Calculated properties

We ran r²SCAN on N-doped TiSi(101)/Si(001) interface (N on Si site) (incorporated dose: 1.69x10^14 at/cm2) (remark: another sort of site lies lower; a lone dopant may differ; an idealized interface; this method failed its lab check) and found that its energy relative to the main interface site (in place of Si, in the interior of Si) is 1.64 eV, its energy relative to the main interface site (as an interstitial, in the interior of Si) is 1.49 eV, its energy relative to the main interface site (in place of Si, in the seventh atomic layer of Si) is 1.58 eV, its energy relative to the main interface site (in place of Si, in the third atomic layer of Si) is 0.75 eV, its energy relative to the main interface site (in place of Si, in the first atomic layer of Si) is 0.38 eV and its energy relative to the main interface site (as an interstitial, in the interface) is -0.13 eV.
When GaAs(100) (F-43m) covered by MgSiAs2(001) (I-42d), lattice match 2 is calculated with r2SCAN+rVV10 with HSE06 band edges (remark: not checked against measurements), the valence offset (film less substrate) is -0.35 eV and the conduction offset (film less substrate) is 0.10 eV.